First-principles data

| Compound | Symmetry | Theory | Density of states at the Fermi level [per eV per atom] |
|---|---|---|---|
| Y₆InSi₂Te₃ | C2/m, No. 12 | r²SCAN+rVV10 | 0.33 |
| Sr2Pd2Ag | C2/c | r2SCAN | 0.29 |
| Pd₄Ag₄Au₅ | I4/m, No. 87 | r2SCAN | 0.29 |
| TaNb₂In | P4/mmm, No. 123 | r2SCAN | 0.52 |
| Zr5Nb2 | I4/mmm | r2SCAN | 1.44 |
| ScRu₂Ge | P4/mmm, No. 123 | r2SCAN | 0.45 |
| Sr4AgSn8 | Pmm2 | r2SCAN | 0.52 |
| BaFeC | P4/nmm, No. 129 | r²SCAN+rVV10 | 0.62 |